{"formula": "CsPbI3", "sg": "Cmcm", "expt.": "CsPbI3 (phase not stated): refractive index = 2.46 (at 435 nm)", "xc": "r2SCAN meta-GGA", "wavenumber of the lowest-lying optical phonon at the Brillouin zone centre (negative if imaginary) [cm⁻¹]": 22.68, "average ε∞": 4.520, "static refractive index n(0) averaged over directions": 2.126}
{"formula": "Cu2HgPbTe4", "sg": "I-42m", "xc": "r2SCAN meta-GGA", "remark": "metallic, and in good metals electrons carry most of the heat; the lattice part leaves out scattering by electrons, so may be too high", "wavenumber of the lowest-lying optical phonon at the Brillouin zone centre (negative if imaginary) [cm⁻¹]": 36.13, "κl,avg (300 K) [W m⁻¹ K⁻¹]": 2.109, "κ_lat ⊥ c at 300 K [W m⁻¹ K⁻¹]": 2.344, "c-axis κ_lat at 300 K [W m⁻¹ K⁻¹]": 1.641, "directionally averaged lattice thermal conductivity at 300 K without isotope scattering [W m⁻¹ K⁻¹]": 2.119}
{"formula": "BaTiO3", "sg": "R-3", "expt.": "BaTiO3 (P4mm): electronic permittivity = 5.4, refractive index = 2.4 (average); BaTiO3 (tetragonal, P4mm): size of the birefringence = 0.073 (single crystal, 293 K, average of four crystals, optically negative)", "xc": "GGA-PBEsol", "wavenumber of the lowest-lying optical phonon at the Brillouin zone centre (negative if imaginary) [cm⁻¹]": 109.9, "average ε∞": 4.956, "static refractive index n(0) averaged over directions": 2.226, "birefringence Δn (ne − no)": -0.149}
{"formula": "Gd6TeO12", "sg": "R-3", "xc": "HSEsol", "wavenumber of the lowest-lying optical phonon at the Brillouin zone centre (negative if imaginary) [cm⁻¹]": 90.76}
{"formula": "Co2PtNiAlSi", "sg": "I212121", "case": "-0.5% biaxial strain in the (100) plane", "xc": "GGA-PBEsol", "wavenumber of the lowest-lying optical phonon at the Brillouin zone centre (negative if imaginary) [cm⁻¹]": 87.61}
{"formula": "In3BN4", "sg": "P-43m", "xc": "r2SCAN meta-GGA", "wavenumber of the lowest-lying optical phonon at the Brillouin zone centre (negative if imaginary) [cm⁻¹]": 124.3}
{"formula": "Cu2CrS4", "sg": "I-42m", "case": "under an applied pressure of 8 GPa", "xc": "rVV10", "wavenumber of the lowest-lying optical phonon at the Brillouin zone centre (negative if imaginary) [cm⁻¹]": 93.27}
{"formula": "MgLu2SnO6", "sg": "R-3", "case": "lattice parameters set to MgLa2SnO6 values", "xc": "r2SCAN+D3(BJ)", "wavenumber of the lowest-lying optical phonon at the Brillouin zone centre (negative if imaginary) [cm⁻¹]": 115.0, "average ε∞": 3.820, "static refractive index n(0) averaged over directions": 1.955, "birefringence Δn (ne − no)": -0.037}
{"formula": "Rb2TeO3", "sg": "P321", "case": "+0.75% biaxial strain parallel to (0001)", "xc": "HSE06 hybrid DFT", "wavenumber of the lowest-lying optical phonon at the Brillouin zone centre (negative if imaginary) [cm⁻¹]": 52.96}
{"formula": "SrSb2SnO6", "sg": "R3", "xc": "GGA-PBEsol", "wavenumber of the lowest-lying optical phonon at the Brillouin zone centre (negative if imaginary) [cm⁻¹]": 63.43, "average ε∞": 4.332, "static refractive index n(0) averaged over directions": 2.081}
{"formula": "GeSi5", "sg": "I-4m2", "case": "under an applied pressure of 1 GPa", "xc": "r2SCAN meta-GGA", "wavenumber of the lowest-lying optical phonon at the Brillouin zone centre (negative if imaginary) [cm⁻¹]": 115.5, "κl,avg (300 K) [W m⁻¹ K⁻¹]": 69.55, "κ_lat ⊥ c at 300 K [W m⁻¹ K⁻¹]": 74.98, "directionally averaged lattice thermal conductivity at 300 K without isotope scattering [W m⁻¹ K⁻¹]": 77.53}
{"formula": "Ga3AlN2Sb2", "sg": "R3m", "xc": "GGA-PBEsol", "wavenumber of the lowest-lying optical phonon at the Brillouin zone centre (negative if imaginary) [cm⁻¹]": -29.86}
{"formula": "Mo3S4SeTe", "sg": "Cm", "case": "under an applied pressure of 6 GPa", "xc": "rVV10", "wavenumber of the lowest-lying optical phonon at the Brillouin zone centre (negative if imaginary) [cm⁻¹]": 95.51}
{"formula": "rhombohedral Bi", "sg": "R-3m", "case": "-0.8% biaxial strain parallel to (11-20)", "xc": "PET-OMat-S (machine-learned potential)", "wavenumber of the lowest-lying optical phonon at the Brillouin zone centre (negative if imaginary) [cm⁻¹]": 77.78}
{"formula": "AlVO4", "sg": "F-43m", "case": "-2% biaxial strain parallel to (001)", "xc": "GGA-PBEsol", "wavenumber of the lowest-lying optical phonon at the Brillouin zone centre (negative if imaginary) [cm⁻¹]": -64.57}
{"formula": "Li4HfS4", "sg": "I-42m", "xc": "HSE06 hybrid DFT", "wavenumber of the lowest-lying optical phonon at the Brillouin zone centre (negative if imaginary) [cm⁻¹]": 120.0}